Computed values

GeN₂OSi (P2₁) by HSE06 (remark: doubtful: it includes the strain energy of another functional's geometry) => energy of mixing from Si2N2O and Ge2N2O in the Cmc21 structure 1.884 meV/atom